We ran DFT (r2SCAN) on ScAgZn14 intermetallic (No. 38) and found that its unscreened plasma energy of free electrons is 5.39 eV, its least unscreened plasma energy over polarisations is 4.89 eV, its lowest plasmon is 12.50 eV, its plasmonic quality −ε1/ε2 at 633 nm is 0.61, its sunlight absorbed by an opaque piece is 23 % and its daylight through a 10 nm film is 12 %.

When Zr3SnB (zirconium tin boride) (No. 63) is calculated with DFT (r2SCAN), the unscreened plasma energy of free electrons is 3.88 eV, the least unscreened plasma energy over polarisations is 2.78 eV, the lowest plasmon is 16.71 eV, the sunlight absorbed by an opaque piece is 50 %, the daylight through a 10 nm film is 28 % and the width of hyperbolic range is 0.00 eV.

We ran DFT (r2SCAN) on ordered Ta1.5Nb0.5InC (No. 156) and found that its unscreened plasma energy of free electrons is 4.42 eV, its least unscreened plasma energy over polarisations is 3.04 eV, its lowest plasmon is 18.33 eV, its sunlight absorbed by an opaque piece is 47 %, its daylight through a 10 nm film is 26 % and its width of hyperbolic range is 0.00 eV.

When RhSn3 intermetallic (No. 64) is calculated with DFT (r2SCAN), the unscreened plasma energy of free electrons is 3.88 eV, the least unscreened plasma energy over polarisations is 2.41 eV, the lowest plasmon is 14.74 eV, the sunlight absorbed by an opaque piece is 38 %, the daylight through a 10 nm film is 15 % and the width of hyperbolic range is 0.00 eV.

When Sr4Au2Bi5 intermetallic (No. 10) is calculated with r2SCAN+rVV10, the unscreened plasma energy of free electrons is 4.48 eV, the least unscreened plasma energy over polarisations is 2.77 eV, the lowest plasmon is 2.88 eV, the width of clear window above plasmon is 0.00 eV, the plasmonic quality −ε1/ε2 at 633 nm is 0.43 and the sunlight absorbed by an opaque piece is 35 %.

We ran DFT (r2SCAN) on La2Rh3PtIn2 intermetallic (No. 156) and found that its unscreened plasma energy of free electrons is 3.63 eV, its least unscreened plasma energy over polarisations is 2.73 eV, its lowest plasmon is 11.59 eV, its plasmonic quality −ε1/ε2 at 633 nm is 0.05, its sunlight absorbed by an opaque piece is 41 % and its daylight through a 10 nm film is 25 %.

When Y3AgIn2 intermetallic (No. 164) is calculated with DFT (r2SCAN), the unscreened plasma energy of free electrons is 2.36 eV, the least unscreened plasma energy over polarisations is 2.18 eV, the lowest plasmon is 11.95 eV, the sunlight absorbed by an opaque piece is 46 %, the daylight through a 10 nm film is 24 % and the width of hyperbolic range is 0.00 eV.

We ran r2SCAN+rVV10 on rubidium monophosphide (RbP) (No. 62) and found that its unscreened plasma energy of free electrons is 3.23 eV, its least unscreened plasma energy over polarisations is 0.33 eV, its lowest plasmon is 2.33 eV, its width of clear window above plasmon is 0.48 eV, its sunlight absorbed by an opaque piece is 68 % and its daylight through a 10 nm film is 85 %.